Calculated properties

With r²SCAN with HSE06 band edges, we obtain for a substitutional Cl impurity at the O site in Ruddlesden-Popper barium orthostannate (4e (0, 0, 0.16)) (remark: further charges may be stable) a unpaired electrons (charge +1) of 0.00 and a unpaired electrons (charge 0) of 1. With r²SCAN+U, we obtain for the (31-2) Mn4NiO8 surface in C2/m, monoclinic (O termination above O and Mn) a moment within spheres of topmost atoms (Mn) of 3.34 μB and a moment within spheres of topmost atoms (Ni) of 1.61 μB. Calculations on one indium and one strontium atom with their lattice sites swapped in In2Sr3P4 in Pnnm, orthorhombic (charge: 0) with r²SCAN+rVV10 yield an energy to exchange two nearby atoms of 2.38 eV. Calculations on the (010) Ca3C3Cl2 surface in Cmcm, orthorhombic (half a layer of Cl termination above Cl) with r2SCAN meta-GGA yield a tensile surface stress averaged over directions of 0.2 N/m.